Simulation summary

[r2SCAN meta-GGA] K3AgCl4 in No. 160: lowest principal piezoelectric d coefficient (E ∥ polar axis) = -4.3 pC/N, max. thickness-shear k² = 3.0 %, max. clamped-film piezoelectric constant e31,f = 0.17 C m⁻², maximum piezoelectric energy-harvesting FOM (e31,f)²/(ε_0ε_r) = 0.7 GPa
[DFT (PBEsol)] RbTaOCl4 in No. 75: lowest principal piezoelectric d coefficient (E ∥ polar axis) = -7.9 pC/N, max. thickness-shear k² = 8.7 %, max. clamped-film piezoelectric constant e31,f = 0.52 C m⁻², maximum piezoelectric energy-harvesting FOM (e31,f)²/(ε_0ε_r) = 3.1 GPa
[DFT-LDA] rhombohedral PbZrO3 in No. 160: lowest principal piezoelectric d coefficient (E ∥ polar axis) = 2.6 pC/N, max. thickness-shear k² = 35.6 %, max. clamped-film piezoelectric constant e31,f = 3.90 C m⁻², maximum piezoelectric energy-harvesting FOM (e31,f)²/(ε_0ε_r) = 33.9 GPa
[r2SCAN meta-GGA] Na7(HPO4)2(PO4) in No. 31: lowest principal piezoelectric d coefficient (E ∥ polar axis) = -11.0 pC/N, max. thickness-shear k² = 17.9 %, max. clamped-film piezoelectric constant e31,f = 0.63 C m⁻², maximum piezoelectric energy-harvesting FOM (e31,f)²/(ε_0ε_r) = 6.5 GPa